Simulation summary

Crystal; Symmetry; System; Theory; Remark; Result; lab value
Ag2SnSSe2; Cmc21; +2.25% shear strain between [010] and [100]; HSE06; -; "calculated minimum direct energy gap 0.956 eV; strain energy per atom 0.528 meV/atom; shear stress component 0.274 GPa"; -
monoclinic Pd5Pt3V4; C2, #5; ε_biax = +1.5% in the (001) plane; PBEsol; -; "near-Fermi-level density of states (DOS, window half-width ≈ 0.4 eV) 0.814 states/eV per atom; strain energy per atom 5.752 meV/atom; half-trace of the in-plane stress tensor (compression negative) 4.404 GPa"; -
monoclinic ordered Sn0.2Si0.8C; Cm, #8; -; PET-OMat-S (machine-learned potential); -; Debye temperature from elastic wave velocities 875.8 K; -
cubic SiV; Fm-3m, #225; -; AM05; -; formation energy -0.04 eV atom⁻¹; -
Rh; -; -1.2% uniaxial strain parallel to [111]; WC; -; "near-Fermi-level density of states (DOS, window half-width ≈ 0.2 eV) 1.311 states/eV per atom; average electron speed at the Fermi level 6.097 10⁵ m/s"; -
monoclinic NbTaTe8VW; Cm, #8; ε_biax = +1.5% in the (100) plane; r2SCAN+rVV10; -; "a 28.16 Å; b lattice parameter 3.705 Å; c 6.399 Å; calculated density 7.810 g/cm³; average distance from each atom to its closest neighbor 2.752 Å; minimum first-shell coordination distance d_min of V 2.746 Å"; -
K2NiF4-type O4SnSr2; I4/mmm, #139; 3 GPa; vdW-DF-cx; -; CBM effective mass 0.35 m_e; -
C15 Co2Nb; -; -; PBEsol; -; "ν_VRH 0.286; polycrystalline P-wave velocity 6.747 km/s; transverse sound velocity vt of the polycrystalline aggregate 3.695 km/s; Debye temperature from elastic wave velocities 532.4 K"; Debye temperature 495 K (MgCu2 type, calorimetric, extrapolated to 0 K)
FePdNi; Imm2; -; EAM (force field); -; "Voigt–Reuss–Hill shear modulus 44.85 GPa; E_VRH 122.8 GPa; total-energy difference E − E_Amm2 0.93 meV/atom; ν_VRH 0.369; polycrystalline P-wave velocity 4.721 km/s; transverse sound velocity vt of the polycrystalline aggregate 2.152 km/s"; -
MoWO6; P4mm; -3% biaxial strain in the (001) plane, other dimensions held; AM05; doubtful: the gap is so narrow that the bands may be crossed or inverted; calculated energy band gap 0.13 eV; -
monoclinic Hg2MgS3; Cc, #9; -; HSE06; -; CBM effective mass 0.16 m_e; -
cubic Ba4Co; Pm-3m, #221; -; LDA; -; "ν_VRH 0.353; polycrystalline P-wave velocity 2.533 km/s; transverse sound velocity vt of the polycrystalline aggregate 1.206 km/s; Debye temperature from elastic wave velocities 120.3 K"; -
tetragonal AuIn5Sc; P4/mmm, #123; -; PBEsol; -; bulk elastic modulus 67 GPa; -
CaTaNbCo3; I4/mmm; -; PBEsol; -; bulk elastic modulus 129 GPa; -
orthorhombic CoGeHf; Pnma, #62; +1.5% uniaxial strain parallel to [010]; vdW-DF; -; near-Fermi-level density of states (DOS, window half-width ≈ 0.4 eV) 0.708 states/eV per atom; -
rhombohedral AlCu2Eu; R-3m, #166; -; PBEsol; -; bulk elastic modulus 62 GPa; -
trigonal Cu2N2Ti; P-3m1, #164; -; PBEsol; -; formation energy -0.45 eV atom⁻¹; -
tetragonal Cd4PbSe5; I-4, #82; -; WC; doubtful; hole effective mass (harmonic mean over directions) 0.888 m_e; -
rhombohedral Ag6AsPS6; R3, #146; -; PET-OMAD-S (machine-learned potential); -; atomic volume 20.2 Å³ per atom; -
tetragonal Al7Co2Ni3Pt2; P4/mmm, #123; -; PBEsol; -; atomic volume 12.3 Å³ per atom; -
CaCoNiGe2; I-4m2; -1% biaxial strain in the (001) plane; PBEsol; -; "near-Fermi-level density of states (DOS, window half-width ≈ 0.2 eV) 0.663 states/eV per atom; spin polarization around the Fermi energy 7.71 %; maximum site-projected spin moment 0.469 Bohr magnetons; MAE (positive for easy axis) -0.003 meV/atom; magnetocrystalline anisotropy constant K (K > 0 for an easy axis) -0.032 MJ/m³; M_orb for the most magnetic atomic species 0.035 Bohr magnetons"; -
hexagonal HSeY; P-6m2, #187; -; r2SCAN; -; formation energy -1.67 eV atom⁻¹; -
Co6Ta7 μ phase; -; +3% uniaxial strain parallel to [0001]; EAM (force field); -; atomic volume 14.8 Å³ per atom; -
cubic GePd7; Fm-3m, #225; -; PBEsol; -; "near-Fermi-level density of states (DOS, window half-width ≈ 0.2 eV) 1.280 states/eV per atom; Voigt–Reuss–Hill shear modulus 49.09 GPa; E_VRH 136.1 GPa; c11 236.6 GPa; c12 180.4 GPa; c44 71.32 GPa"; -
tetragonal Ba7Bi3N2; I4/mmm, #139; -; PET-MAD-S 1.6 (machine-learned potential); -; atomic volume 36.2 Å³ per atom; -
orthorhombic AlMo3; Immm, #71; -; RPA@r2SCAN; -; formation energy -0.09 eV atom⁻¹; -
monoclinic Ag2GaGeO6Y; C2, #5; 3 GPa; r2SCAN; -; calculated energy band gap 1.76 eV; -
monoclinic Al2GaN4Y; C2/m, #12; cell parameters taken from InGaAl2N4; r2SCAN; -; hole effective mass (harmonic mean over directions) 0.544 m_e; -
CdHg2ZnS4; Fmm2; -; PBEsol; -; atomic volume 23.6 Å³ per atom; -
cubic CuIn2Sn; Fm-3m, #225; 4 GPa; OFR2; doubtful; average electron speed at the Fermi level 8.383 10⁵ m/s; -
rhombohedral CsF6Re; R-3m, #166; -; r2SCAN; -; net magnetic moment μ 0.25 μ_B/atom; -
orthorhombic CdHg2S2Se; Cmc2_1, #36; 1.5 GPa; HSE06; -; atomic volume 26.4 Å³ per atom; -